Calculated properties

Formula & Symmetry & System & Method & D(E) averaged from about 0.4 eV below to about 0.4 eV above E$_F$ [states/eV per atom] \\
\hline
linzhiite (FeSi$_2$) & - & Ir atom occupying a Si lattice site, 1 in 16 & GGA-PBEsol & 0.421 \\
Ru$_2$Rh$_9$Pt & P4/mmm & neutral missing Rh atom (site 3 of 4), 48-atom cell & r2SCAN+D3(BJ) & 1.187 \\
CaNb$_6$Sn$_6$ & P6/mmm & - & r²SCAN & 0.479 \\
NbMo6 & R-3 & - & r2SCAN+D3(BJ)-ATM & 0.526 \\